Calculated properties

ordered CaAl$_{0.25}$Ga$_{0.75}$AsO in Cm by MACE-MPA-0+D3(BJ) (machine-learned potential) => polycrystalline transverse sound velocity 2.914 km s⁻¹, θ$_D$ from elastic constants 365.4 K
InSn$_3$ in P6$_3$/mmc, (0001) surface, t$_{film}$ = 5.5 Å by WC => surface energy per unit area 0.39 J/m2
ScNi$_2$Zn in P4/mmm, neutral Zn on the Ni site, 32 atoms per supercell by HSE12 => mean density of states in a window of roughly ±0.4 eV centred on E$_F$ 0.250 states/eV per atom
In$_7$P$_2$As$_2$Sb$_3$ in P1, neutral As vacancy (site 1 of 2), 28-atom simulation cell, with respect to the elemental phases by DFT-PBEsol => ΔE$_f$ 2.32 eV
La$_2$Pd$_2$Au$_3$ in C2/m, (001) surface, t$_{film}$ = 13.4 Å by DFT-PBEsol => work function φ 4.47 eV
Cs$_2$PdH$_4$ in P4$_2$/mnm, (100) surface, t$_{film}$ = 15.3 Å by BEEF-vdW (remark: doubtful: it includes the strain energy of another functional's geometry) => surface energy per unit area 0.20 J/m2
ordered Hf$_{0.75}$Ti$_{0.25}$N in C2/m, C substitutional on N (site 1 of 5), sublattice concentration 1/24 by MACE-MPA-0 (machine-learned potential) => energy of substitution 1.31 eV
Lu$_2$O$_2$Se in P$\bar{3}$m1, (11$\bar{2}$0) surface, t$_{film}$ = 5.6 Å by PET-MAD-S 1.6 (machine-learned potential) => surface energy per unit area 1.33 J/m2